1. Nb2PdSi2 [Immm], uniaxially strained by -1.5% along [100]: r2SCAN meta-GGA (remark: without LO-TO splitting) highest Γ-point phonon frequency 496 1/cm
2. Ga4CO4 [I-4], +1.5% uniaxial strain along [110], other dimensions held: r2SCAN meta-GGA (remark: without LO-TO splitting) highest Γ-point phonon frequency 765 1/cm
3. CsRbSn2O3 [R-3m], -1.6% (10-10) biaxial strain: DFT-LDA (remark: without LO-TO splitting) highest Γ-point phonon frequency 683 1/cm
4. CdZn5S4Se2 [P3m1], shear strain of +1.12% between the [11-20] and [1-100] directions: PET-MAD-S 1.6 (machine-learned potential) (remark: without LO-TO splitting) highest Γ-point phonon frequency 335 1/cm
5. Ba2Ag2S2Se [C2/m], under biaxial strain of +3% in the (001) plane, other dimensions fixed: DFT (PBEsol) (remark: without LO-TO splitting) highest Γ-point phonon frequency 218 1/cm
6. C2H6Zn [P21/c], 0.5 GPa: r2SCAN+D3(BJ) (remark: without LO-TO splitting) highest Γ-point phonon frequency 3115 1/cm
7. Mg3Sc4Al [P4/mmm]: DFT (PBEsol) (remark: without LO-TO splitting) highest Γ-point phonon frequency 275 1/cm
8. Au2AgZn [P4/mmm], 6 GPa: DFT (PBEsol) (remark: without LO-TO splitting) highest Γ-point phonon frequency 195 1/cm
9. Sc2Fe2Al [Immm]: MACE-MPA-0 (machine-learned potential) (remark: without LO-TO splitting) highest Γ-point phonon frequency 323 1/cm
10. OsGaOCl4 [C2/m]: r2SCAN+rVV10 (remark: without LO-TO splitting) highest Γ-point phonon frequency 858 1/cm
11. Lu3O4Br [P4/mmm]: DFT (PBEsol) (remark: without LO-TO splitting) highest Γ-point phonon frequency 568 1/cm
12. Ba10SrLa [I4/mmm]: DFT (PBEsol) (remark: without LO-TO splitting) highest Γ-point phonon frequency 90 1/cm